When YRu2P2 (I4/mmm) is calculated with DFT (r2SCAN), the density is 7.537 g/cm3, the mean nearest-neighbour distance is 2.490 angstrom, the a-axis lattice constant is 4.032 angstrom, the c-axis length is 9.568 angstrom and the avg. NN distance at the Y site (16 neighbors) is 3.112 angstrom.
We ran r2SCAN+D3(BJ) on ZrTiVS6 (P3m1, trigonal) and found that its density is 3.583 g/cm3, its mean nearest-neighbour distance is 2.451 angstrom, its a-axis lattice constant is 3.463 angstrom, its c-axis length is 17.06 angstrom and its avg. NN distance at the V site (6 neighbors) is 2.404 angstrom.
We ran DFT (r2SCAN) on Mo6RuAlC4 (P-6m2, hexagonal) and found that its density is 8.533 g/cm3, its mean nearest-neighbour distance is 2.218 angstrom, its a-axis lattice constant is 3.018 angstrom, its c-axis length is 18.54 angstrom and its average distance from the Mo site to the atoms in its nearest-neighbour shell is 2.136 angstrom.
We ran DFT (r2SCAN) on HfMo3N4 (I4/mmm, tetragonal) and found that its density is 10.35 g/cm3, its mean nearest-neighbour distance is 2.167 angstrom, its a-axis lattice constant is 4.391 angstrom, its c-axis length is 8.697 angstrom and its avg. NN distance at the Mo site (6 neighbors) is 2.186 angstrom.
We ran DFT (r2SCAN) on Zr3AuGa5 (P-62m, hexagonal) and found that its density is 8.449 g/cm3, its mean nearest-neighbour distance is 2.640 angstrom, its a-axis lattice constant is 6.838 angstrom, its c-axis length is 3.976 angstrom and its avg. NN distance at the Au site (9 neighbors) is 2.711 angstrom.
We ran r2SCAN+rVV10 on ZrVS3Te (P3m1, trigonal) and found that its density is 4.552 g/cm3, its mean nearest-neighbour distance is 2.532 angstrom, its a-axis lattice constant is 3.564 angstrom, its c-axis length is 12.14 angstrom and its avg. NN distance at the V site (6 neighbors) is 2.434 angstrom.
When Ag3TaS3Te (R3m, rhombohedral) is calculated with DFT (r2SCAN), the density is 5.213 g/cm3, the mean nearest-neighbour distance is 2.446 angstrom, the a-axis lattice constant is 8.960 angstrom, the c-axis length is 10.01 angstrom and the avg. NN distance at the Ag site (6 neighbors) is 2.762 angstrom.
When TiAlAg2 (Cmcm, orthorhombic) is calculated with DFT (r2SCAN), the density is 7.272 g/cm3, the mean nearest-neighbour distance is 2.797 angstrom, the a-axis lattice constant is 5.702 angstrom, the lattice parameter b is 10.25 angstrom, the c-axis length is 4.541 angstrom and the mean interatomic distance between silver and its 12 nearest neighbouring atoms is 2.865 angstrom.